Computed values

Compound; Space group; System; Theory; Remark; Substitution energy [eV]
CaTi2O4; Cmcm; Re(Ti), 1/12 substitution; rev-vdW-DF2; doubtful: it includes the strain energy of another functional's geometry; 5.33
MnSe (manganese selenide); I-4m2; Cu(Mn), 1/16 substitution; DFT-r2SCAN; -; 1.97
Ag5Al3; P-4m2; Ga substituting for Al (next to 8 Ag and 4 Al), 1 in 12; PET-OMAD-S (machine-learned potential); -; 0.15
Sc10Sb3Te3; P-62m; I(Te), 1/6 substitution; r2SCAN+SOC; -; 1.60
Sr2CoO2Br2; I4/mmm; N(O), 1/10 substitution; r2SCAN+D3(BJ); -; 3.47
Ti2C (dititanium carbide); I41/amd; Au(Ti), 1/16 substitution; DFT-HSE06; -; 3.08
stannite copper zinc germanium sulfide; -; Sc(Cu), 1/8 substitution; DFT-HSE06; doubtful: it includes the strain energy of another functional's geometry; -0.25
In3Al3N2As4; P3m1; Ge(As) (site 3 of 4), 1/12 substitution; PET-OMAD-S (machine-learned potential); -; 1.73
Sn7Ge2Si5; Imm2; Al(Sn) (site 6 of 7), 1/14 substitution; SevenNet-l3i5 (machine-learned potential); -; -0.08
K2TaNbO6; Cm; Mo(Ta), 1/4 substitution; DFT-PBEsol; -; 3.47
NbS2 (niobium disulfide); P-6m2; P(S) (site 3 of 4), 1/24 substitution; DFT-r2SCAN; doubtful: it includes the strain energy of another functional's geometry; 1.99
CaLaBi6; P4/mmm; As(Bi) (next to 8 Bi and 4 Ca), 1/24 substitution; DFT-PBEsol; doubtful; 0.12